amorphous SiO2 with 4.1 OH per nm², O atom (in C7H9O2Si; bonded to C and Si) of the adsorbed product of the step O-SiPh(OMe)2* + H2O → O-SiPh(OH)(OMe)* + MeOH (earlier: SiPh(OMe)3 binds at O-H and loses OMe as MeOH), coverage 0.69 per nm² by r2SCAN+rVV10 (remark: one small patch, and a learned potential made the glass; the surface is metastable, as it has a lower form; the product may have lower forms) → O-C bond distance 1.43 Å, O-Si bond distance 1.62 Å, vertical distance above the highest heavy atom of the adsorbate-free surface 2.0 Å